First-principles data

## SbNbO4 (P21/c)
r²SCAN results
mean first-shell distance at the Sb site: 2.443 angstrom